Calculated properties

B1 Ga2 P3 in I4̄m2 by LAK → electron effective mass 0.38 electron masses
Cd2 O1 S1 Te4 Zn4 in C2 by r2SCAN meta-GGA → electron effective mass 0.10 electron masses
ordered Al₀.₅In₁.₅S₃ in Cm by GGA-PBEsol → electron effective mass 0.29 electron masses
silver tin chloride (Ag₂SnCl₆) in R3̄ by GGA-PBEsol (remark: doubtful: two programs disagree under PBEsol) → electron effective mass 0.83 electron masses
calcium magnesium telluride (CaMg₃Te₄) in Pm3̄m by r2SCAN meta-GGA → electron effective mass 0.23 electron masses
ordered Cs₀.₅K₁.₅AuAs in Pm by GGA-PBEsol → electron effective mass 0.31 electron masses
indium aluminum arsenide (In₂Al₅As₇) in R3m by GGA-PBEsol → electron effective mass 0.07 electron masses
Al2 As1 B4 P5 in Cm by r2SCAN meta-GGA (remark: doubtful) → electron effective mass 0.38 electron masses
Br1 Cl2 P1 in P1 by HSE06+D3(BJ) → electron effective mass 0.55 electron masses
sodium lithium phosphide (NaLi₂P) in Fm3̄m by vdW-DF-cx → electron effective mass 0.31 electron masses
magnesium zinc sulfide (Mg₃Zn₄S₇) in R3m by AM05 → electron effective mass 0.20 electron masses
S5 Se1 Sn2 Zr1 in P3m1 by HSE06+D3(BJ) → electron effective mass 0.51 electron masses
Cd2 Se1 Te2 Zn1 in I4̄m2 by DFT-LDA → electron effective mass 0.05 electron masses
cesium sodium iridium chloride (Cs₂NaIrCl₆) in P3̄m1 by mBJ (remark: doubtful) → electron effective mass 2.53 electron masses
AgRhSnS4 in Imma by r2SCAN meta-GGA → electron effective mass 0.34 electron masses
KY2F7 in Cmmm by GGA-PBEsol → electron effective mass 0.60 electron masses